Calculated properties

amorphous SiO2 with 4.1 OH per nm², etch step (*O)2SiF2 + HCl(g) + NH3(g) → (*O)SiClF2 + *OH + NH3(g) (HCl breaking the Si-O back bond, with NH3 as the proton's relay; once the site has reacted with 1 HF), at the Si that starts bonded to F at 1.57, F at 1.58, O at 1.60 and O at 1.61 Å, whose 1.61 Å bond breaks, 1.45 nm² cell by RPBE//r2SCAN+rVV10 (remark: not checked against measurements; a proton is already shared or passed in the adsorbed state; one patch of a glass that a learned potential made; one site of one small amorphous model; the surface is metastable, as it has a lower form) → pre-reaction coadsorption energy of the two molecules (negative values indicate binding) -1.11 eV
(111) surface of germanium with every outermost atom terminated by a single hydrogen atom, etch step (*Ge)2GeF2 + HF(g) + H2O(g) → (*Ge)GeF3 + *GeH + H2O(g) (HF breaking the Ge-Ge back bond, with H2O as the proton's relay; once the site has reacted with 1 HF), simulation box with 1.25 nm² in-plane area by RPBE//r2SCAN+rVV10 (remark: not checked against measurements) → pre-reaction coadsorption energy of the two molecules (negative values indicate binding) -0.44 eV, reaction energy from separated reactants to separated products 0.25 eV, reaction energy before product desorption (relative to isolated reactants) 0.36 eV, desorption energy E_des of the volatile product -0.11 eV